Computed values

We ran MACE-MPA-0 (machine-learned potential) on CsCl-type lanthanum bismuthide and found that its formation energy is -0.85 eV per atom. In experiments on LaBi (NaCl type, Fm-3m), the formation enthalpy is -53 kcal/mol, or -1.15 eV/atom.